Computed values

| formula | symmetry | case | method | remark | result | lab value |
|---|---|---|---|---|---|---|
| NiAs-type ScTe | P63/mmc | +1% uniaxial strain along [1-100] | HSE | - | computed band-gap energy 0.0 eV | - |
| cubic Cs₂HfBr₆ | - | - | PBEsol+D3(BJ)-ATM | without LO-TO splitting | highest optical phonon frequency at Γ 205 1/cm | - |
| HfS | P6₃/mmc, #194 | - | HSE | - | density of states N(E) averaged over approximately E_F ± 0.4 eV 0.234 states/eV per atom; maximum phonon frequency at Γ (simulation cell) 348.6 1/cm | - |
| trigonal BaSi₂ | - | -1.5% biaxial strain in the (10-10) plane | r²SCAN | - | density of states N(E) averaged over approximately E_F ± 0.2 eV 0.312 states/eV per atom; avg. Fermi velocity v_F 5.764 10⁵ m/s; strain energy per atom 3.745 meV per atom; mean in-plane normal stress in the tension-positive convention -1.542 GPa | - |
| Pt₆Te₃Se | R3, #146 | - | MS1 | - | V/N 20 Å^3/atom | - |
| calcium titanate-type MgAl₂O₄ | - | +2.25% uniaxial strain along [100], other dimensions held | GGA-PBEsol | - | strain energy per atom 6.147 meV per atom; applied uniaxial stress (σ > 0 for tension) 9.929 GPa | - |
| Mg₂SiGeBi₄ | I4̄, #82 | - | PET-OMat-S (machine-learned potential) | - | Hill shear modulus 9.62 GPa; modulus of elasticity (Hill average) 26.24 GPa; elastic tensor component C11 38.67 GPa; elastic tensor component C12 28.16 GPa; elastic tensor component C13 29.24 GPa; elastic tensor component C33 39.64 GPa | - |
| K₅H₄F | C2/m, #12 | - | PET-MAD-S 1.6 (machine-learned potential) | - | formation energy from the elements -0.8 eV/atom | - |
| MgAgAl₄ | C2/m, #12 | - | SCAN | - | computed band-gap energy 0.0 eV | - |
| Hf₄AsGeN₂ | P6̄m2, #187 | - | DFT-LDA | - | density of states N(E) averaged over approximately E_F ± 0.2 eV 0.288 states/eV per atom | - |
| YTiBr₆ | R3, #146 | - | PET-OMat-S (machine-learned potential) | doubtful: it includes the strain energy of another functional's geometry | ΔE_mix vs. R3̄ YBr₃ and R3̄ TiBr₃ 26.60 meV per atom | - |
| FrTlI₂ | R3̄m, #166 | - | r²SCAN | - | low-frequency dielectric constant 10 | - |
| SrCu₂SiS₄ | I4̄2m, #121 | +3.6% biaxial strain in the (001) plane | SOGGA | doubtful | average high-frequency dielectric constant 7.406; directionally averaged long-wavelength refractive index 2.721 | - |
| La₃Ga₂ | I4/mmm, #139 | - | GGA-PBEsol | - | density of states N(E) averaged over approximately E_F ± 0.2 eV 1.056 states/eV per atom; polarization-averaged intraband plasma energy 4.396 eV; intraband plasma energy for polarisation parallel to the basal plane 4.910 eV; c-axis Drude plasma frequency 3.126 eV; (ρλ)_avg over directions 11.79 10⁻¹⁶ Ω m²; ρ_0λ within the basal plane 9.391 10⁻¹⁶ Ω m² | - |
| CaIrRuSi₂ | I4̄m2, #119 | - | PBEsol+DMFT | - | computed band-gap energy 0.0 eV | - |
| BaSrHf₃O₈ | Cm, #8 | - | r²SCAN+D3(BJ) | doubtful | harmonic average of the effective mass of holes over crystal directions 3.448 mₑ | - |
| Sn3WS2Se3 | P3m1 | - | r²SCAN | doubtful: it includes the strain energy of another functional's geometry | formation energy from the elements -0.2 eV/atom | - |
| TiTaCuC | R3m, #160 | on the lattice of TiTaAuC | r²SCAN | - | computed band-gap energy 0.0 eV | - |
| Ca₂AgAlS₄ | I4̄2m, #121 | - | r²SCAN+D3(BJ) | - | low-frequency dielectric constant 7 | - |
| Sc2PdAu3 | P4mm | - | TM | - | density of states N(E) averaged over approximately E_F ± 0.4 eV 0.447 states/eV per atom | - |
| InAl₂NSb₂ | Cm, #8 | - | SevenNet-0 (machine-learned potential) | without LO-TO splitting | highest optical phonon frequency at Γ 618 1/cm | - |
| BaMgAsBr | P4/nmm, #129 | - | TM | - | CBM effective mass 0.32 mₑ | - |
| ZnTe | - | -1.2% uniaxial strain along [110] | PBEsol on HSE06 bands + SOC | - | electron mobility averaged over all directions at 300 K 1259 cm²/Vs; electron mobility parallel to the applied stress at 300 K 1242 cm²/Vs; electron mobility μ_e at 300 K averaged over directions normal to the stress axis 1267 cm²/Vs; μ_h (300 K, directional average) 181.7 cm²/Vs; hole mobility along the stress direction at 300 K 273.7 cm²/Vs; average hole mobility perpendicular to the stress at 300 K 135.7 cm²/Vs | unstrained ZnTe (F-43m): hole mobility 100 cm²/(V s) (298 K); unstrained ZnTe (zincblende, F-43m): electron mobility 340 cm²/(V s) (300 K) |
| RbAuSe2 | P4/mbm | - | GGA-PBEsol | - | formation energy from the elements -0.6 eV/atom | - |